Calculated properties

CuCl2 (001), reaction CuI2* → Cu vacancy + CuI2(g) at a top Cu atom (originally bonded to 4 Cl), in-plane supercell area: 1.67 nm2; RPBE//r2SCAN+rVV10 (remark: not checked against measurements; a lower magnetic state may exist; its electronic state is in doubt); energy required for desorption of the etch product 1.52 eV
BN (F-43m), pure shear stress on the (111) plane in the [11-2] direction; DFT (r2SCAN) (remark: on a k-mesh that may miss the band edges); calculated E_g at 17.5% strain in shear 2.59 eV; calculated E_g at 21% strain in shear 2.20 eV; calculated E_g at 24.5% strain in shear 1.85 eV; calculated E_g at 28% strain in shear 1.53 eV; calculated E_g at 30.6% strain in shear 1.31 eV; calculated E_g at 31.5% strain in shear 1.26 eV
Ni_2 on clean Ge(100)-p(2×2) with buckled dimers, lowest-energy structure found, surface reactions included; r2SCAN+rVV10 (remark: an atom lies within the surface; it reacts with the surface, and a lower structure may well be missing); minimum Ni–Ni distance within the cluster 2.50 angstrom; shortest interatomic distance to Ge in the surface 2.21 angstrom; overall charge state of the cluster from Bader charge analysis -0.40 e; net spin magnetization of the cluster by Hirshfeld partitioning 0.0 μB; E_adh (vs. isolated cluster at its as-adsorbed geometry, positive if bound) 7.12 eV
YSi (Cmcm), interstitial carbon (C_i); RPBE (remark: not checked against measurements); formation energy relative to the most stable C site in the extreme Y-rich limit, where a native defect has zero formation energy 0.78 eV; formation energy relative to the most stable C site in the extreme Si-rich limit, where a native defect has zero formation energy 0.00 eV; relative formation energy of C (most stable site = 0) at chemical potentials midway between the two limits 0.00 eV
reaction SnH3I(g) → SnH2I(g) + H(g); B2GP-PLYP-D3(BJ)//ωB97X-D3(BJ) (remark: not checked against measurements); bond dissociation energy at 0 K 3.00 eV
HF2⁻-induced Si–Si cleavage of Si(SiH3)2(OH)-SiH3 in water (cluster model for Si), associative attack at 1 molar etchant, with 3 more water molecules included explicitly; PBE0-D3(BJ)/SMD//B3LYP-D4 (remark: this method missed its lab check; the change with temperature is unreliable; rough, as its top isn't a saddle); log10 of the Eyring rate constant per bond (s⁻¹) at 80 °C and 1 M etchant -0.7
reaction acac* → CH3C(CH)O* + CH3CO* on Al-terminated RuAl(100), acac: acetylacetonate; r2SCAN+rVV10//rev-vdW-DF2 (remark: the same calculation in rev-vdW-DF2 missed its lab check; the top lies below the separated reactants or products); activation barrier relative to the adsorbed reactant 0.45 eV
amorphous SiO2 with one OH group per six Si atoms (Si36O75H6 model), one Ar atom, diffusion bottleneck of a single cell, in an Si7O7 ring, centered 2.17 Å from the closest atom of the guest-free glass, closest contact d(Ar–O) = 2.69 Å; transition-state theory on r2SCAN+rVV10 (remark: not checked against measurements; the glass is a bond-switching model; uncertain by an order of magnitude or more; a real film may be far more permeable); log10 permeability coefficient (mol m⁻¹ s⁻¹ Pa⁻¹) for that cell at 25 °C, dilute gas -29.5; log10 permeability coefficient (mol m⁻¹ s⁻¹ Pa⁻¹) for that cell at 200 °C, dilute gas -23.8; log10 permeability coefficient (mol m⁻¹ s⁻¹ Pa⁻¹) for that cell at 400 °C, dilute gas -20.9
clean TiN(100), inhibitor layer of 3-hexyne (bound by hexyne → C6H9* + ½ H2), 1.78 nm² periodic slab model; r2SCAN+rVV10 (remark: this method missed its lab check on layers' densities and losses; its electronic state is in doubt); stepwise reaction energy per added molecule for a coverage increase from 0 to 0.6 molecules/nm² -0.93 eV; stepwise reaction energy per added molecule for a coverage increase from 0.6 to 1.1 molecules/nm² -1.02 eV; stepwise reaction energy per added molecule for a coverage increase from 1.1 to 1.7 molecules/nm² -1.08 eV; stepwise reaction energy per added molecule for a coverage increase from 1.7 to 2.2 molecules/nm² -0.96 eV; stepwise reaction energy per added molecule for a coverage increase from 2.2 to 2.8 molecules/nm² -0.47 eV; stepwise reaction energy per added molecule for a coverage increase from 2.8 to 3.4 molecules/nm² 0.30 eV
dissociative electron ionisation of an isolated InFBr2 molecule giving neutral InBr2, F⁺ and 2 outgoing electrons; CCSD(T)//ωB97X-D3(BJ) (remark: not checked against measurements); thermochemical threshold at 0 K 21.84 eV
the gas-phase dissociative ionization e⁻ + NFBr → NF⁺ + Br + 2 e⁻; PBE0-D3(BJ)//ωB97X-D3(BJ) (remark: not checked against measurements); thermochemical threshold at 0 K 13.92 eV
Si(100)-(2×1) with H-Si-Si-H surface dimers (one H per dimer atom), reaction Si-H* + Ru(C6H6)(chd) → Si-Ru(C6H6)(chd·H)* (Ru(C6H6)(chd) = (benzene)(1,3-cyclohexadiene)ruthenium), 1.18 nm² periodic slab model; rev-vdW-DF2//r2SCAN+rVV10 (remark: not checked against measurements); ΔE, separated reactants → adsorbed products -0.60 eV
CH3CH2CH2* dissociation to CH3CH2CH* + H* at the (111) surface of nickel; rev-vdW-DF2; C-H separation at the saddle point for the dissociating bond 1.64 angstrom; transition-state imaginary-mode wavenumber with immobile slab atoms, sign dropped 822 cm⁻¹; total net Bader charge of the adsorbed species in the TS geometry -0.31 e; zero-point energy correction to the forward activation energy -0.11 eV
model 2 of the a-SiO2/a-InGaZnO4 interface with a nearby oxygen vacancy, 0.5 Å into the amorphous SiO2 from interface 2, total charge +2, reaction: H in the O vacancy + H on a nearby anion → the vacancy + H2; r2SCAN + harmonic transition-state theory (remark: one path at one site in one model; only H's modes are counted; no tunnelling; not checked against measurements); deuterium kinetic isotope effect (k_H/k_D) for the backward reaction at 125 °C 1.5; deuterium kinetic isotope effect (k_H/k_D) for the backward reaction at 400 °C 1.7
F on O's site in amorphous In-Ga oxide (In:Ga = 1:2), at an O site originally bonded to Ga at 1.90 Å, Ga at 1.90 Å, Ga at 1.97 Å, In at 2.54 Å, Fermi level at the conduction band minimum, against ½F2 and ½O2; DFT (r2SCAN) (remark: a learned potential made the glass; not checked against measurements; one site in one model; in a larger cell the conduction band may take its electrons; includes a lasting rearrangement of the glass); E_form, charge state -1 2.02 eV
Rh(cyclo[C(CHCH3)CHCHCHCH]) adspecies on the (211) surface of rhodium; rev-vdW-DF2; shortest Rh_ads–Rh_surf distance 2.55 angstrom; minimum bond length from adsorbed-species carbon to surface rhodium 2.14 angstrom; Rh–C bond distance in the adsorbate 2.05 angstrom; longest C-C bond length in the adsorbate 1.52 angstrom
gaseous SnMeF⁺, doublet, cation of: fluoro(methyl)tin; ωB97X-D3(BJ); zero-point energy correction 0.983 eV; harmonic wavenumber of the lowest-frequency vibration 63 cm⁻¹; highest harmonic frequency 3248 cm⁻¹
C2H2 adsorbed on Sc/Si-terminated ScSi(010) (axes c < a < b); detailed balance with unit sticking on r2SCAN+rVV10//rev-vdW-DF2 (remark: the same calculation in rev-vdW-DF2 missed its lab check on binding energies; the program warned about an electronic state); log₁₀ of the desorption rate coefficient in s⁻¹ at 200 °C -6.0; log₁₀ of the desorption rate coefficient in s⁻¹ at 300 °C -2.0; log₁₀ of the desorption rate coefficient in s⁻¹ at 400 °C 0.8
gaseous Sn(O)Me2⁺, doublet, cation of: dimethyloxotin; ωB97X-D3(BJ) (remark: the ion is at best metastable); zero-point energy correction 2.032 eV
zincite (ZnO), platinum at the zinc position (PtZn), charge +1, spin 1/2, about Cs symmetry, nucleus: Zn with 4 O at 1.96 to 1.97 Å, 3.51 Å from the atom with the most spin, mean of 2 alike; PBEsol on HSE06 geometries (remark: the isotropic part lacks core polarization); ⁶⁷Zn Fermi contact parameter a 5.60 MHz; axial hyperfine parameter b(⁶⁷Zn) (where A∥ = a + 2b) 0.91 MHz
two-atom system of uncharged Nb and Sb in free space, lowest-energy electronic solution found, classical scattering integral over the repulsive part of the pair potential, Nb impact on Sb at rest, energy as E_lab; scalar-relativistic r2SCAN (remark: not checked against measurements); nuclear stopping cross section per target atom at a projectile energy of 176 eV 474 eV Å²; nuclear stopping cross section per target atom at a projectile energy of 529 eV 886 eV Å²; nuclear stopping cross section per target atom at a projectile energy of 1763 eV 1630 eV Å²; nuclear stopping cross section per target atom at a projectile energy of 5289 eV 2640 eV Å²
amorphous SiO2 surface with an OH density of 4.1 nm⁻², reaction O-H* + Mo(NMe2)4 → O-Mo(NMe2)3* + HNMe2 (Mo(NMe2)4 = tetrakis(dimethylamido)molybdenum) at a full inhibitor layer of (dimethylamino)trimethylsilane (bound by SiMe3(NMe2) + H* → SiC3H9* + C2H7N; 2.8 per nm²), 1.45 nm² periodic slab, gas held at 10 Pa; transition-state theory on r2SCAN+rVV10 (remark: not checked against measurements; from a constrained structure, not a true saddle; one patch of a glass that a learned potential made; the slab has a lower form; with estimated vibrations); Arrhenius activation energy of the reaction from the adsorbed state at 250 °C 2.41 eV; log10 of the pre-exponential factor for the reaction from the adsorbed state in s⁻¹ at 250 °C 9.9; log10 of the first-order rate constant for reaction of the adsorbed species, in s⁻¹, at 250 °C -13.4; lg(k_rev/s⁻¹), T = 250 °C 5.4; log10 of the reaction probability per impingement at T = 250 °C -28.2
wurtzite AlN, germanium at the aluminum position (GeAl), total magnetic moment 0 μB for q = +1 and 1 μB for q = 0; HISS (remark: one charge is never the lowest (negative U); from an extrapolated curve; such barriers missed their lab check, and real ones can be far lower); classical barrier for electron capture at charge state +1 (configuration-coordinate diagram) 0.12 eV; Marcus-theory energy barrier to electron capture, initial charge +1 0.13 eV
CH2N on the silicon-terminated (021) surface of C49-phase TiSi2 (lattice parameters a < c < b); r2SCAN+rVV10//rev-vdW-DF2 (remark: the same calculation in rev-vdW-DF2 missed its lab check); formation energy E_f with respect to gaseous CH4, NH3 and H2 0.86 eV
gaseous AlH(tBu)⁺, singlet, cation of: (tert-butyl)hydridoaluminium; ωB97X-D3(BJ); Al partial atomic charge (Hirshfeld) 0.92 e; Hirshfeld atomic charge of the terminal H on the Al centre -0.07 e; t-butyl Hirshfeld charge 0.15 e
an isolated pair of neutral Al and Si atoms, lowest electronic state found, spin-unrestricted; scalar-relativistic r2SCAN; ⟨S**2⟩ at r = 1.5 Å 0.77; ⟨S**2⟩ at r = 1.6 Å 0.77; ⟨S**2⟩ at r = 1.8 Å 0.78; ⟨S**2⟩ at r = 2 Å 3.75; ⟨S**2⟩ at r = 2.2 Å 3.75
amorphous InGaZnO_x (In/Ga/Zn molar ratio 1/3/6), O atom (bonded to 1 Ga and 2 Zn; 2.64 Å from the defect) at interstitial H (charge +1; as a hydroxyl; nearest metals Zn at 2.4 Å, Zn at 2.5 Å, Zn at 2.7 Å, Ga at 2.9 Å and In at 2.9 Å); DFT (r2SCAN) (remark: such values missed their lab check; a learned potential made the glass; the sign means little, as η is near 1); oxygen-17 quadrupolar coupling C_Q 2.95 MHz; EFG asymmetry parameter η 0.92
clean copper (111) surface, ordered monolayer of the carboxylic acid C19H38O2 (R-COOH → RCOO* + ½ H2, R = octadecyl), 4.55 molecules/nm², 1 per cell; BEEF-vdW on rev-vdW-DF2 geometries (remark: this kind of calculation missed its lab check; such changes were mostly too negative); ΔΦ -0.96 eV
5-layer stack of WS2 in AbA BcB CaC AcA BaB stacking, registry given bottom first, anions in caps; r2SCAN+rVV10 (remark: not checked against measurements); VBM at Γ relative to the vacuum level above -5.290 eV; layer-projected weight of the valence band maximum (VBM) on layer 1 from the bottom 3 %; layer-projected weight of the valence band maximum (VBM) on layer 2 from the bottom 20 %; layer-projected weight of the valence band maximum (VBM) on layer 3 from the bottom 40 %; layer-projected weight of the valence band maximum (VBM) on layer 4 from the bottom 31 %; layer-projected weight of the valence band maximum (VBM) on layer 5 from the bottom 6 %
amorphous Ga-Zn oxide (Ga:Zn = 1:5), Zn atom (with a share of the trapped electrons; neighbours O at 1.99, 2.00 and 2.12 Å; nearest metal Zn at 2.46 Å; 1.77 Å from the defect) at an O vacancy holding one H (charge -1; as H on metal; the missing O was bonded to 4 Zn; nearest metals Zn at 1.4 Å, Zn at 1.6 Å, Zn at 1.8 Å, Zn at 2.2 Å and Zn at 3.6 Å); HSE06 on r2SCAN geometries (remark: such values missed their lab check; a learned potential made the glass; metals trap two of the electrons, and in HSE06 such forms are almost never as stable as charge +1); QCC C_Q for Zn-67 18.6 MHz; EFG asymmetry parameter η 0.45
GaAs (F-43m), silicon on the arsenic sublattice at the Ga-core 90° Shockley partial dislocation, Burgers vector 1/6⟨112⟩, line along ⟨110⟩, glide plane (111), core structure: glide set, with the double-period reconstruction, one defect per 16.0 Å of line; HSE06 on r2SCAN geometries (remark: not checked against measurements); ground-state charge of the core-segregated defect with E_F at the middle of the band gap 1 e; most stable charge state in the bulk with the Fermi level at mid-gap -1 e
wurtzite AlN with Zn on 8.33% of the cation sites and Ti on 8.33% of the cation sites, (0001) film at 0% biaxial strain, one quasi-random Al40Zn4Ti4N48 cell; DFT (r2SCAN) (remark: the same calculation in r2SCAN+rVV10 missed its lab check); piezoelectric coupling coefficient k_t^2 7.7 %